* Si(100)-(2×1):Cl with one Cl per dimer atom, etch step (*Si)2(*SiCl)Si• + SF6(g) → (*Si)2(*SiCl)SiF + SF5(g) (the dangling bond taking F from SF6), 1.18 nm² cell: r2SCAN+rVV10 (remark: its k-points omit Γ, so the gap may be too wide) lowest unoccupied level of the slab (after the step, with any gaseous product gone, relative to vacuum) -4.77 eV